PtNiCu$_2$ in Pmm2, no. 25
functional: PBEsol+DMFT
maximum dynamically screened moment of a d shell in the paramagnetic state: 0.348 μ_B
maximum equal-time d-shell moment: 1.024 μ_B
quasiparticle mass renormalization: 1.709

Nb$_2$Fe in I4/mcm, no. 140
functional: LDA
volume per atom: 14.8 Å3/atom

2H-PbI$_2$
functional: HSEsol
calculated min. direct gap: 2.830 eV
experiment: band gap = 2.32 eV (hexagonal, 298 K)

TiTaCo$_2$Ge$_2$ in P4mm, no. 99, in the unit cell of TiTaV$_2$Ge$_2$
functional: r2SCAN
frequency of the lowest Γ-point optical mode (negative values denote imaginary frequencies): 95.40 cm^-1